ligand redistribution Sn(CH3)4(g) + SiH2Cl2(g) → Sn(CH3)3Cl(g) + SiH2ClCH3(g) by r2SCAN-D4//ωB97X-D3(BJ) (remark: not checked against measurements; part of the path wasn't followed, so the barrier may be higher) → 298 K activation enthalpy for the singlet channel measured from the separated-reactant asymptote 141.3 kJ/mol
gas-phase reaction of Rh(C2H4)2(acac) with HI to give RhH(C2H4)2(acac)I, acac: acetylacetonate by r2SCAN-D4//ωB97X-D3(BJ) (remark: the same calculation in ωB97M-V missed its lab check on activation energies; part of the path wasn't followed, so the barrier may be higher) → 298 K activation enthalpy for the singlet channel measured from the separated-reactant asymptote -16.2 kJ/mol
protolytic elimination of HBr from MoO2Br2 + PH3 to form MoO2(PH2)Br in the gas phase by PW6B95-D3(BJ)//ωB97X-D3(BJ) (remark: the same calculation in ωB97M-V missed its lab check on activation energies) → 298 K activation enthalpy for the singlet channel measured from the separated-reactant asymptote 114.9 kJ/mol
gas-phase reaction Hf(CH3O)(MeCp)2(CH3) + HOSiH2OSiH2OH → Hf(OSiH2OSiH2OH)(MeCp)2(CH3) + CH3OH, path: proton relay through the neighboring OH; second reactant: a molecular model of a pair of neighbouring silanols; surface modeled: silica by r2SCAN-D4//ωB97X-D3(BJ) (remark: not checked against measurements; the direct proton transfer may be lower) → 298 K activation enthalpy for the singlet channel measured from the separated-reactant asymptote -13.9 kJ/mol
ligand redistribution SnCl4(g) + SiH(CH3)3(g) → SnHCl3(g) + SiCl(CH3)3(g) by PW6B95-D3(BJ)//ωB97X-D3(BJ) (remark: not checked against measurements) → 298 K activation enthalpy for the singlet channel measured from the separated-reactant asymptote 101.4 kJ/mol
gas-phase reaction CH3CH2N(CH3)CH3 → HN(CH3)2 + C2H4 by r2SCAN-D4//PBE0-D3(BJ) (remark: the same calculation in ωB97M-V missed its lab check on main-group barriers) → transition-state enthalpy relative to reactants at 298 K, one step 258.7 kJ/mol
gas-phase insertion pathway from YCl3 + SiF2 to Y(SiClF2)Cl2 by ωB97M-V//ωB97X-D3(BJ) (remark: this method missed its lab check on activation energies) → 298 K activation enthalpy for the singlet channel measured from the separated-reactant asymptote -17.9 kJ/mol
protolytic elimination of CH4 from In(CH3)(OH)2 + H2O to form In(OH)3 in the gas phase by CCSD(T)//ωB97X-D3(BJ) (remark: the same calculation in ωB97M-V missed its lab check on activation energies; its basis overbinds saddles with such heavy atoms, so the barrier is probably too low) → 298 K activation enthalpy for the singlet channel measured from the separated-reactant asymptote 78.0 kJ/mol